Calculated properties

[r²SCAN-L] ZrNiAuAl (P-3m1) (remark: doubtful: it includes the strain energy of another functional's geometry): enthalpy of formation = -0.57 eV atom⁻¹
[PET-OMat-S (machine-learned potential)] ordered ZnS0.5Te0.25Se0.25 (#17), (2+2) SL: cell volume per atom = 23.2 Å3/atom
[DFT-PBEsol] YCoBi2 (P4/nmm): cell volume per atom = 23.1 Å3/atom
[BEEF-vdW] 3R-MoS2: calculated electronic band gap = 1.18 eV